With r2SCAN-D4//ωB97X-D3(BJ), we obtain for e + AlBrI2 → I + AlBrI+ + 2e (dissociative ionization, gas phase) (remark: not checked against measurements) a thermochemical threshold Eth(0 K) of 10.75 eV.